Calculated properties

At the DFT (r2SCAN) level, an interstitial Li atom in ceria (ceric oxide) in Fm-3m (remark: this charge state isn't settled) shows a nearest-neighbour Li–O distance, charge state 0 of 2.30 Å.